Simulation summary

LiRu2Ir2Pd (space group P4/mmm); r2SCAN meta-GGA; volume 13.6 Å³/atom
SrSnF₄ (space group No. 129); r2SCAN meta-GGA; volume 15.9 Å³/atom